{"compound": "CdZn3S4", "space_group": "P-43m", "method": "r²SCAN", "average linear coefficient of thermal expansion (CTE) at 100 K [ppm/°C]": 2.2, "average linear coefficient of thermal expansion (CTE) at 200 K [ppm/°C]": 5.7, "average linear coefficient of thermal expansion (CTE) at 300 K [ppm/°C]": 6.9, "average linear coefficient of thermal expansion (CTE) at 400 K [ppm/°C]": 7.3, "average linear coefficient of thermal expansion (CTE) at 500 K [ppm/°C]": 7.6, "average linear coefficient of thermal expansion (CTE) at 700 K [ppm/°C]": 7.8}
{"compound": "Ba3 F3 N1", "space_group": "#11", "method": "r²SCAN + SOC", "remark": "The undoped crystal's own electrons and holes change the coefficient by 10 μV/K or more up to 10¹⁸ per cm³ at 900 K, and the second set's often at heavier doping and lower temperature too. Those values hang on the gap, and on giving electrons and holes the same relaxation time. r2SCAN usually makes a gap too narrow. HSE06 gives these bands a gap of 2.27 eV", "relaxation-time-normalized electrical conductivity of the undoped crystal at 900 K [×10¹⁸ per Ω m s]": 0.0012}
{"compound": "Al2 Br8 Ti1", "space_group": "#58", "method": "r²SCAN+U+rVV10", "cell volume per atom [Å³ per atom]": 30.6}
{"compound": "MgSiF6", "space_group": "R-3", "method": "r²SCAN", "ν of the strongest IR band [cm^-1]": 724, "intensity of the strongest infrared line [km/mol]": 1179, "total IR intensity [km/mol]": 2819, "highest infrared-active longitudinal optical mode frequency [cm^-1]": 863}
{"compound": "I6 K2 O18 Zr1", "space_group": "#148", "system": "at a temperature of 600 K", "method": "r²SCAN", "percentage ratio of third-order to harmonic forces under classical thermal sampling": 22, "100 × τ_4ph⁻¹/τ_total⁻¹ for heat-carrying modes": 19, "percentage contribution of tunneling to thermal conductivity": 57}
{"compound": "La2Ti2O7", "space_group": "Cmc21", "method": "r²SCAN", "remark": "signs depend on the cell's orientation", "SHG coefficient d33 [pm/V]": 9.21, "SHG coefficient d31 [pm/V]": 7.05, "SHG coefficient d32 [pm/V]": -1.25}
{"compound": "Li2 Mo2 O10 U1", "space_group": "#2", "method": "r²SCAN", "lithium phonon band centre [cm^-1]": 321, "uranium phonon band centre [cm^-1]": 143, "molybdenum phonon band centre [cm^-1]": 293, "oxygen phonon band centre [cm^-1]": 418}
{"compound": "K3 N1 O4", "space_group": "#62", "method": "r²SCAN", "ε∞": 2.45, "ε_ion": 4.43, "refr. index": 1.57, "birefringence": 0.006, "sub-gap reflectivity R": 0.049, "electronic contribution to the polarizability [Å³ per formula unit]": 9.52}
{"compound": "Ba2Cu2ZrS5", "space_group": "C2/m", "system": "holes", "method": "r²SCAN + SOC", "remark": "The undoped crystal's own electrons and holes change the coefficient by 10 μV/K or more up to 10¹⁹ per cm³ at 600 K and up to 10²⁰ at 900 K, and the second set's often at heavier doping and lower temperature too. Those values, of which some even have their sign reversed, hang on the gap, and on giving electrons and holes the same relaxation time. r2SCAN usually makes a gap too narrow. HSE06 gives these bands a gap of 0.95 eV", "S at carrier concentration 1e+18 cm⁻³ and T = 900 K [μV/K]": -58, "S at carrier concentration 1e+19 cm⁻³ and T = 900 K [μV/K]": 9, "S at carrier concentration 1e+20 cm⁻³ and T = 900 K [μV/K]": 253, "S at carrier concentration 1e+21 cm⁻³ and T = 900 K [μV/K]": 146}
{"compound": "C1 O5 Y2", "space_group": "#63", "method": "r²SCAN", "energy above the hull (EAH) [meV atom⁻¹]": 32, "crystal binding energy relative to isolated atoms [eV atom⁻¹]": 6.82, "volumetric mass density [g/cm3]": 4.62}
{"compound": "Al1 Ca2 Rh2", "space_group": "#71", "method": "r²SCAN", "Drude plasma energy [eV]": 4.9, "r.m.s. band velocity at the Fermi level [×10⁶ m/s]": 0.65, "N(EF) for both spins [per eV per atom]": 0.43, "electron–phonon coupling constant λ": 0.26, "electron-phonon coupling parameter for transport": 0.27, "phonon energy ħω where cumulative λtr(ω) reaches λtr/2 [meV]": 12}
{"compound": "F5 Na2 Sb1", "space_group": "#19", "experiment": "refractive index 1.467 (at 589 nm, middle principal value)", "method": "r²SCAN", "ε∞": 2.17, "ε_ion": 4.15, "refr. index": 1.47, "birefringence": 0.038, "sub-gap reflectivity R": 0.037, "electronic contribution to the polarizability [Å³ per formula unit]": 8.15}
{"compound": "Cu1 Ni3", "space_group": "#166", "method": "GGA-PBEsol", "ρa(300 K) [uOhm cm]": 2.2, "electrical resistivity along the c axis at 300 K [uOhm cm]": 2.5}
{"compound": "RbDy(SO4)2", "space_group": "Pnna", "system": "at 600 K", "method": "r²SCAN", "median velocity of phonons carrying heat along the best-conducting direction [km s⁻¹]": 1.9, "median τ of heat-carrying phonons along the κ_max direction [ps]": 3.5}
{"compound": "γ-In2Se3", "method": "r²SCAN and r²SCAN+rVV10", "refractive index for light polarized perpendicular to the c axis": 2.620, "n (E ∥ c)": 2.588}
{"compound": "Se8 V1 W3", "space_group": "#187", "system": "at a temperature of 600 K", "method": "r²SCAN+rVV10", "frequency ω at which the normalized cumulative κL reaches 50% [cm^-1]": 70, "frequency ω at which the normalized cumulative κL reaches 90% [cm^-1]": 112}
{"compound": "Ag1 Au1 Ba1 Ge1 S4", "space_group": "#5", "method": "r²SCAN", "remark": "signs depend on the cell's orientation", "SHG coefficient d23 [pm/V]": -26.7, "SHG coefficient d22 [pm/V]": -10.1, "SHG coefficient d16 [pm/V]": 5.99, "SHG coefficient d14 [pm/V]": 0.38}
{"compound": "Ca2Ga2GeO7", "space_group": "P21", "method": "r²SCAN", "ε∞": 3.15, "ε_ion": 11.0, "refr. index": 1.77, "birefringence": 0.012, "sub-gap reflectivity R": 0.078, "electronic contribution to the polarizability [Å³ per formula unit]": 16.1}
{"compound": "Mo1 Se4 W1", "space_group": "#35", "system": "electron carriers", "method": "r²SCAN + SOC", "remark": "The undoped crystal's own electrons and holes change the coefficient by 10 μV/K or more up to 10¹⁸ per cm³ at 900 K, and the second set's often at heavier doping and lower temperature too. Those values hang on the gap, and on giving electrons and holes the same relaxation time. r2SCAN usually makes a gap too narrow. HSE06 gives these bands a gap of 1.43 eV", "S at carrier concentration 1e+18 cm⁻³ and T = 600 K [μV/K]": -673, "S at carrier concentration 1e+19 cm⁻³ and T = 600 K [μV/K]": -476, "S at carrier concentration 1e+20 cm⁻³ and T = 600 K [μV/K]": -286, "S at carrier concentration 1e+21 cm⁻³ and T = 600 K [μV/K]": -134}
{"compound": "Cu2 S4 Ti1 Zn1", "space_group": "#121", "method": "r²SCAN", "remark": "signs depend on the cell's orientation", "EO coefficient r41 [pm/V]": 3.76, "EO coefficient r63 [pm/V]": 3.41}
{"compound": "F1 O4 V1 Zr1", "space_group": "#12", "system": "electron carriers", "method": "r²SCAN + SOC", "S at carrier concentration 1e+18 cm⁻³ and T = 300 K [μV/K]": -571, "S at carrier concentration 1e+19 cm⁻³ and T = 300 K [μV/K]": -374, "S at carrier concentration 1e+20 cm⁻³ and T = 300 K [μV/K]": -186, "S at carrier concentration 1e+21 cm⁻³ and T = 300 K [μV/K]": -50}
{"compound": "gamma-TaON", "system": "hole transport", "method": "r²SCAN + SOC", "maximum S²σ/τ at 300 K [×10¹⁰ W/(m K² s)]": 17, "maximum S²σ/τ at 600 K [×10¹⁰ W/(m K² s)]": 23, "maximum S²σ/τ at 900 K [×10¹⁰ W/(m K² s)]": 25}
{"compound": "Ge1 O3 Sr1", "space_group": "#15", "system": "hole transport", "method": "HSE06 + SOC", "S at carrier concentration 1e+18 cm⁻³ and T = 900 K [μV/K]": 802, "S at carrier concentration 1e+19 cm⁻³ and T = 900 K [μV/K]": 604, "S at carrier concentration 1e+20 cm⁻³ and T = 900 K [μV/K]": 406, "S at carrier concentration 1e+21 cm⁻³ and T = 900 K [μV/K]": 208}
{"compound": "O6 Sr1 Te1 Zr1", "space_group": "#163", "system": "at a temperature of 300 K", "method": "r²SCAN", "phonon frequency below which 50% of the heat is carried for a grain size of 100 nm [cm^-1]": 69, "phonon frequency below which 90% of the heat is carried for a grain size of 100 nm [cm^-1]": 222}